Simulation summary

## CsCdAlSb2 in Pnma
HSE06+D3 results
total magnetic moment per atom: 0.00 μB/atom

## W3BS8 in Pmc21
r2SCAN+rVV10 results
formation energy per atom: -0.77 eV per atom

## KTlIn2TeSe3 in P21
r2SCAN+rVV10 results
theoretical density: 5.95 g/cc
decomposition energy (negative if stable): 11 meV atom⁻¹
cohesive energy of the solid: 3.23 eV per atom

## RbSr10SnSb9 in Iba2, temperature: 300
Boltzmann equation in r2SCAN results
mean relative phonon linewidth at 300 K (BTE, r2SCAN): 3.89 %
wave-like tunneling fraction of the lattice thermal conductivity at 300 K from the Boltzmann transport equation with r2SCAN: 57.50 %